Simulation summary

Formula & Symmetry & Method & Result \\
\hline
tetragonal V₂NiCu & P4/mmm & DFT-r2SCAN & electrons per atom (filled shells, V 3d) 4.0; band centre from the Fermi level (filled shells, V 3d) -1.82 eV; electrons per atom (filled shells, Ni 3d) 8.8; band centre from the Fermi level (filled shells, Ni 3d) -2.42 eV; electrons per atom (filled shells, Cu 3d) 9.7; band centre from the Fermi level (filled shells, Cu 3d) -3.59 eV \\
tetragonal ScSnTe & P4/nmm & r²SCAN+rVV10 & electrons per atom (filled shells, Sc 3d) 1.8; band centre from the Fermi level (filled shells, Sc 3d) -1.94 eV; electrons per atom (filled shells, Sn 5s) 1.4; band centre from the Fermi level (filled shells, Sn 5s) -7.30 eV; electrons per atom (filled shells, Sn 5p) 2.8; electrons per atom (filled shells, Te 5s) 1.8 \\
VFeRuGe & F-43m & DFT-r2SCAN & electrons per atom (filled shells, Ge 4s) 1.3; band centre from the Fermi level (filled shells, Ge 4s) -10.42 eV; electrons per atom (filled shells, Ge 4p) 3.1; band centre from the Fermi level (filled shells, Ge 4p) -4.77 eV \\
monoclinic C₁₀H₆Cl₄CuI₂N₂ & C2/m & r²SCAN+rVV10 & electrons per atom (filled shells, H 1s) 0.7; band centre from the valence band top (filled shells, H 1s) -6.25 eV; electrons per atom (filled shells, I 5p) 4.9; band centre from the valence band top (filled shells, I 5p) -1.49 eV; electrons per atom (filled shells, Cl 3p) 5.3; band centre from the valence band top (filled shells, Cl 3p) -2.36 eV \\
monoclinic TlYFeCl₆ & C2 & r²SCAN+U+rVV10 & electrons per atom (filled shells, Tl 6s) 2.0; band centre from the valence band top (filled shells, Tl 6s) -3.13 eV; electrons per atom (filled shells, Tl 6p) 0.7; electrons per atom (filled shells, Y 4d) 1.6; electrons per atom (filled shells, Fe 3d) 6.2; band centre from the valence band top (filled shells, Fe 3d) -3.50 eV \\
triclinic C₂₆H₃₂N₈O₆S₂ & P1̄ & r²SCAN+rVV10 & electrons per atom (filled shells, N 2p) 3.8; band centre from the valence band top (filled shells, N 2p) -5.01 eV; electrons per atom (filled shells, S 3p) 1.5; band centre from the valence band top (filled shells, S 3p) -7.86 eV \\
monoclinic La₄CuGa & P2₁/m & DFT-r2SCAN & electrons per atom (filled shells, La 5d) 2.3; band centre from the Fermi level (filled shells, La 5d) -1.30 eV; electrons per atom (filled shells, La 4f) 0.1; band centre from the Fermi level (filled shells, La 4f) -0.99 eV; electrons per atom (filled shells, Cu 3d) 9.6; band centre from the Fermi level (filled shells, Cu 3d) -3.15 eV \\
triclinic C₉H₁₆Cl₂NO₈Pr & P1̄ & r²SCAN+rVV10 & electrons per atom (filled shells, C 2p) 2.6; band centre from the valence band top (filled shells, C 2p) -4.97 eV; electrons per atom (filled shells, O 2p) 4.8; band centre from the valence band top (filled shells, O 2p) -3.37 eV; electrons per atom (filled shells, Cl 3p) 5.6; band centre from the valence band top (filled shells, Cl 3p) -0.55 eV \\
tetragonal Cu₅ZnGa₂ & I4/mmm & DFT-r2SCAN & electrons per atom (filled shells, Ga 4p) 2.7; band centre from the Fermi level (filled shells, Ga 4p) -4.57 eV \\
La2Ir3CuAs4 & P-4m2 & DFT-r2SCAN & electrons per atom (filled shells, Cu 3d) 9.7; band centre from the Fermi level (filled shells, Cu 3d) -3.24 eV; electrons per atom (filled shells, As 4s) 1.5; band centre from the Fermi level (filled shells, As 4s) -12.01 eV; electrons per atom (filled shells, As 4p) 3.5; band centre from the Fermi level (filled shells, As 4p) -4.46 eV \\
tetragonal Cu₂WSe₄ & P4̄2m & r²SCAN+rVV10 & electrons per atom (filled shells, Cu 3d) 9.6; band centre from the valence band top (filled shells, Cu 3d) -2.57 eV; electrons per atom (filled shells, W 5d) 4.9; band centre from the valence band top (filled shells, W 5d) -3.50 eV; electrons per atom (filled shells, Se 4p) 4.5; band centre from the valence band top (filled shells, Se 4p) -3.10 eV \\
cubic Sc₄IrAl & F4̄3m & DFT-r2SCAN & electrons per atom (filled shells, Sc 3d) 1.8; band centre from the Fermi level (filled shells, Sc 3d) -1.60 eV; electrons per atom (filled shells, Ir 5d) 8.2; band centre from the Fermi level (filled shells, Ir 5d) -3.03 eV; electrons per atom (filled shells, Al 3p) 2.7; band centre from the Fermi level (filled shells, Al 3p) -2.32 eV \\
Zn4MnSe5 & Cm & DFT-r2SCAN & electrons per atom (filled shells, Zn 3d) 10; band centre from the valence band top (filled shells, Zn 3d) -6.48 eV; electrons per atom (filled shells, Mn 3d) 5.3; band centre from the valence band top (filled shells, Mn 3d) -2.52 eV; electrons per atom (filled shells, Se 4p) 5.2; band centre from the valence band top (filled shells, Se 4p) -2.55 eV \\
NiNb2Te2O10 & P-1 & r²SCAN+U & electrons per atom (filled shells, Te 5p) 1.8; band centre from the valence band top (filled shells, Te 5p) -4.47 eV; electrons per atom (filled shells, O 2p) 4.9; band centre from the valence band top (filled shells, O 2p) -2.70 eV \\
LaNiZnAl & R3m & DFT-r2SCAN & electrons per atom (filled shells, La 5d) 2.3; band centre from the Fermi level (filled shells, La 5d) -2.11 eV; electrons per atom (filled shells, La 4f) 0.2; band centre from the Fermi level (filled shells, La 4f) -1.59 eV; electrons per atom (filled shells, Ni 3d) 8.9; band centre from the Fermi level (filled shells, Ni 3d) -2.02 eV \\
monoclinic Au₅Ge₂Te₇ & C2 & r²SCAN+rVV10 & electrons per atom (filled shells, Au 5d) 9.7; band centre from the Fermi level (filled shells, Au 5d) -4.24 eV; electrons per atom (filled shells, Ge 4s) 1.5; band centre from the Fermi level (filled shells, Ge 4s) -9.38 eV; electrons per atom (filled shells, Ge 4p) 2.4; electrons per atom (filled shells, Te 5s) 1.8 \\
monoclinic MgZn₃Ga & P2₁/m & DFT-r2SCAN & electrons per atom (filled shells, Zn 3d) 10; band centre from the Fermi level (filled shells, Zn 3d) -7.91 eV; electrons per atom (filled shells, Ga 4s) 1.6; band centre from the Fermi level (filled shells, Ga 4s) -6.47 eV; electrons per atom (filled shells, Ga 4p) 3.3; band centre from the Fermi level (filled shells, Ga 4p) -3.31 eV \\
hexagonal Dy₂Ni₁₂As₇ & P6̄ & DFT-r2SCAN & electrons per atom (filled shells, As 4p) 3.8; band centre from the Fermi level (filled shells, As 4p) -5.04 eV \\
triclinic C₃₀H₄₀N₂O₂S₄ & P1̄ & r²SCAN+rVV10 & electrons per atom (filled shells, C 2p) 2.8; band centre from the valence band top (filled shells, C 2p) -5.74 eV; electrons per atom (filled shells, H 1s) 0.7; band centre from the valence band top (filled shells, H 1s) -5.90 eV; electrons per atom (filled shells, O 2p) 4.7; band centre from the valence band top (filled shells, O 2p) -4.21 eV \\
tetragonal Sc₂Re₃Si₄ & P4₁2₁2 & DFT-r2SCAN & electrons per atom (filled shells, Sc 3d) 2.0; band centre from the Fermi level (filled shells, Sc 3d) -2.79 eV; electrons per atom (filled shells, Re 5d) 6.3; band centre from the Fermi level (filled shells, Re 5d) -3.08 eV; electrons per atom (filled shells, Si 3p) 2.9; band centre from the Fermi level (filled shells, Si 3p) -4.35 eV \\
Cu13Ga2 & P-1 & DFT-r2SCAN & electrons per atom (filled shells, Cu 3d) 9.8; band centre from the Fermi level (filled shells, Cu 3d) -3.19 eV; electrons per atom (filled shells, Ga 4s) 1.3; band centre from the Fermi level (filled shells, Ga 4s) -7.30 eV; electrons per atom (filled shells, Ga 4p) 2.9; band centre from the Fermi level (filled shells, Ga 4p) -4.25 eV \\
monoclinic Ti₂NiP & P2₁/m & DFT-r2SCAN & electrons per atom (filled shells, Ti 3d) 3.0; band centre from the Fermi level (filled shells, Ti 3d) -1.91 eV; electrons per atom (filled shells, Ni 3d) 8.8; band centre from the Fermi level (filled shells, Ni 3d) -2.65 eV; electrons per atom (filled shells, P 3p) 3.9; band centre from the Fermi level (filled shells, P 3p) -4.58 eV \\
MnFe4B2P & I4/mcm & DFT-r2SCAN & electrons per atom (filled shells, P 3p) 3.8; band centre from the Fermi level (filled shells, P 3p) -5.96 eV \\
orthorhombic Zr₂TiNiIr₂Al₃ & Amm2 & DFT-r2SCAN & electrons per atom (filled shells, Zr 4d) 3.1; band centre from the Fermi level (filled shells, Zr 4d) -2.75 eV; electrons per atom (filled shells, Ti 3d) 2.8; band centre from the Fermi level (filled shells, Ti 3d) -2.23 eV; electrons per atom (filled shells, Ni 3d) 8.9; band centre from the Fermi level (filled shells, Ni 3d) -2.30 eV \\